DFT results

intermetallic OsAl [#221], B interstitial migration, rate-limiting transition state for 3D diffusion, B with 4 Os and 1 Al neighbors by r2SCAN => d_min(B-Os) 1.87 angstrom, d_min(B-Al) 1.90 angstrom, B offset from the nearest ideal Al position 1.23 angstrom, jump length λ of the boron atom 2.12 angstrom